{"compound": "rutile GeO2", "space_group": "P42/mnm", "system": "As atom occupying a Ge lattice site, ground-state configuration in each charge state", "method": "DD-r2SCAN", "remark": "not checked against measurements", "minimum eigenvalue of the elastic dipole tensor P(q = +1), electron chemical potential at the VBM (positive for a defect that expands the host) [eV]": -4.7, "P_2 (principal elastic dipole components ordered P_1 ≤ P_2 ≤ P_3, positive = expansive), q = +1, E_F = E_VBM [eV]": -2.7, "P_1 in the +1 charge state for E_F = E_v (elastic dipole principal values ordered P_1 ≥ P_2 ≥ P_3, positive for dilatation of the crystal) [eV]": 2.1}
{"compound": "GaN", "system": "H in an interstitial position paired with a N vacancy defect, ground-state configuration in each charge state", "method": "r2SCAN", "remark": "not checked against measurements", "lowest principal elastic dipole moment at charge 0 (positive sign: defect expands the lattice) [eV]": -3.3, "middle principal value of the elastic dipole tensor P_ij at q = 0 (positive = expands the crystal) [eV]": 0.1, "maximum eigenvalue of the elastic dipole tensor P_ij for q = 0 (positive = expansive) [eV]": 9.8}